DFT results

The Hf$_{\mathrm{Mg}}$ defect in double perovskite MgLa$_{2}$GeO$_{6}$ (site fraction 1/4) was studied in r²SCAN, where its substitution energy equals 3.08 eV.
Within PET-MAD-S 1.6 (machine-learned potential), the As$_{\mathrm{S}}$ defect (site 1 of 2) in SnPtS$_{2}$Te$_{2}$ in P3m1, #156 (site fraction 1/8) (remark: doubtful: it includes the strain energy of another functional's geometry) is found to have a substitution energy of 1.30 eV.
Fe substituting for Ni in Pd3Ni in C2/m (1 in 8) was studied in PBEsol, where its substitution energy equals -0.58 eV.
Within WC, the Br$_{\mathrm{S}}$ defect (site 1 of 2) in ordered CdS$_{0.5}$Se$_{0.5}$ in P$\bar{1}$, #2 (site fraction 1/9) (remark: doubtful: it includes the strain energy of another functional's geometry) is found to have a substitution energy of -0.66 eV.
Within r2SCAN+D3(BJ)-ATM, the Li$_{\mathrm{Pd}}$ defect in CaPd$_{4}$Sn$_{2}$ in I4/mcm, #140 (site fraction 1/16) (remark: doubtful: it includes the strain energy of another functional's geometry) is found to have a substitution energy of 0.02 eV.
Within SevenNet-l3i5 (machine-learned potential), Pt substituting for Pd (site 2 of 3) in Ba2Pd4ZnAs3 in P-4m2 (1 in 16) (remark: doubtful: the cells may differ in a second way, such as a distortion that only some of them made, so their differences needn't come from the stated change) is found to have a substitution energy of 0.01 eV.
Within r2SCAN+SOC, K substituting for Sr in Sr2CaPt7Si2 in C2/m (1 in 6) (remark: doubtful: it includes the strain energy of another functional's geometry) is found to have a substitution energy of 1.67 eV.
The Ta$_{\mathrm{Zr}}$ defect in CrB-type ZrAl (site fraction 1/12) was studied in optB88-vdW (remark: doubtful: it includes the strain energy of another functional's geometry), where its substitution energy equals 0.69 eV.
Within r²SCAN, Ga substituting for Al in La2Ni4AlP3 in P-4m2 (1 in 4) is found to have a substitution energy of 0.02 eV.
The Bi$_{\mathrm{S}}$ defect (next to 2 Co, 1 Cr and 1 Mg) in MgCoCrS$_{4}$ in Imma, #74 (site fraction 1/16) was studied in r2SCAN+rVV10, where its substitution energy equals 2.98 eV.
Si substituting for As in Ta5As2P3 in P-6m2 (1 in 6) was studied in r²SCAN, where its substitution energy equals 1.19 eV.
The Al$_{\mathrm{Ge}}$ defect in SrCo$_{3}$Ge$_{2}$ in P6/mmm, #191 (site fraction 1/12) was studied in HSE06 (remark: doubtful: it includes the strain energy of another functional's geometry), where its substitution energy equals 0.59 eV.
The Zr$_{\mathrm{In}}$ defect in InS in Pnnm, #58 (site fraction 1/16) was studied in r²SCAN (remark: doubtful), where its substitution energy equals -0.68 eV.
The Bi$_{\mathrm{Ge}}$ defect (site 1 of 2) in YGe$_{2}$NbO$_{8}$ in I$\bar{4}$m2, #119 (site fraction 1/6) was studied in WC (remark: doubtful: it includes the strain energy of another functional's geometry), where its substitution energy equals 4.30 eV.
The Co$_{\mathrm{Mn}}$ defect in MnFeRh$_{4}$Al$_{2}$ in P4/mmm, #123 (site fraction 1/4) was studied in r²SCAN, where its substitution energy equals 1.20 eV.
Within PBEsol, the Ge$_{\mathrm{Ti}}$ defect in cubic TiS$_{2}$ (site fraction 1/16) is found to have a substitution energy of 3.71 eV.